Task: estimate the r²SCAN result for C on N's site next to C on N's site in wurtzite AlN in P63mc (in its lowest form at each charge) (remark: not checked against measurements).
Answer: relaxation volume ΔV_rel of the -1 charge state, Fermi energy at the valence band edge 7.7 Å^3, charge-state -1 relaxation volume, Fermi level pinned to the conduction band edge 0.9 Å^3, dE_f/dε_∥ ((001) biaxial strain, tension positive, charge state -1, E_F = E_VBM) -313 meV/%, strain derivative of the defect formation energy for uniaxial stress along [100] (tensile strain positive), charge state -1, E_F at the VBM, minimum over defect orientations -119 meV/% and formation energy change per unit tensile strain under [100] uniaxial stress, highest value over orientations, q = -1, E_F at the valence band maximum -108 meV/%

Q: What does r²SCAN give for S on Si's site next to a vacancy of Si in 3C-SiC in F-43m (in the lowest form on its migration path) (remark: not checked against measurements)?
A: The relaxation volume ΔV_rel of the +1 charge state, Fermi energy at the valence band edge is -8.8 Å^3 and the charge-state +1 relaxation volume, Fermi level pinned to the conduction band edge is -9.2 Å^3.

Task: estimate the HSE result for Nb_In in zinc-blende indium monophosphide in No. 216 (lowest-energy configuration for each charge state).
Answer: relaxation volume ΔV_rel of the +2 charge state, Fermi energy at the valence band edge 0.6 Å^3, charge-state +2 relaxation volume, Fermi level pinned to the conduction band edge 28.9 Å^3, dE_f/dε_∥ ((001) biaxial strain, tension positive, charge state +2, E_F = E_VBM) -2 meV/% and dE_f/dε (uniaxial stress ∥ [110], tensile ε > 0, q = +2, E_F = E_VBM) -1 meV/%

Task: estimate the HSE result for Zn_Ga–Ga_As in zinc-blende gallium monoarsenide (lowest-energy configuration for each charge state).
Answer: relaxation volume ΔV_rel of the -1 charge state, Fermi energy at the valence band edge 7.8 Å^3, charge-state -1 relaxation volume, Fermi level pinned to the conduction band edge -11.0 Å^3, dE_f/dε_∥ ((001) biaxial strain, tension positive, charge state -1, E_F = E_VBM) -40 meV/%, strain derivative of the defect formation energy for uniaxial stress along [110] (tensile strain positive), charge state -1, E_F at the VBM, minimum over defect orientations -50 meV/% and formation energy change per unit tensile strain under [110] uniaxial stress, highest value over orientations, q = -1, E_F at the valence band maximum 11 meV/%

Q: What does HSE give for Hᵢ–Al_Si in zircon (ZrSiO₄) (lowest-energy configuration for each charge state) (remark: not checked against measurements)?
A: The relaxation volume ΔV_rel of the 0 charge state is 5.6 Å^3, the dE_f/dε for biaxial strain in the (001) plane, tension positive, q = 0 is -56 meV/%, the strain sensitivity of the defect formation energy under [100] uniaxial tensile stress, signed minimum over orientations (q = 0) is -58 meV/% and the strain derivative of the defect formation energy for uniaxial stress along [100] (tensile strain positive), charge state 0, maximum over defect orientations is 4 meV/%.

Task: estimate the DD-r2SCAN result for Ca on Ga's site next to Fe on Ga's site in β-Ga2O3 in C2/m (in its lowest form at each charge) (remark: not checked against measurements).
Answer: relaxation volume ΔV_rel of the 0 charge state 11.2 Å^3

Task: estimate the r²SCAN result for Cl on O's site next to F on O's site in α-Al2O3 in R-3c (in its lowest form at each charge) (remark: not checked against measurements).
Answer: relaxation volume ΔV_rel of the 0 charge state 18.8 Å^3, dE_f/dε for biaxial strain in the (001) plane, tension positive, q = 0 -559 meV/%, strain sensitivity of the defect formation energy under [100] uniaxial tensile stress, signed minimum over orientations (q = 0) -264 meV/% and strain derivative of the defect formation energy for uniaxial stress along [100] (tensile strain positive), charge state 0, maximum over defect orientations -129 meV/%

Task: estimate the DD-r2SCAN result for Zr_Y–F_O in cubic yttrium sesquioxide (lowest-energy configuration for each charge state) (remark: not checked against measurements).
Answer: relaxation volume ΔV_rel of the 0 charge state 0.5 Å^3, lowest (most negative or least positive) strain derivative of the formation energy among defect orientations, (001) biaxial tension, q = 0 -29 meV/%, max. slope of formation energy vs. (001) biaxial tensile strain across orientational variants of the defect, charge 0 14 meV/%, strain sensitivity of the defect formation energy under [110] uniaxial tensile stress, signed minimum over orientations (q = 0) -29 meV/% and strain derivative of the defect formation energy for uniaxial stress along [110] (tensile strain positive), charge state 0, maximum over defect orientations 41 meV/%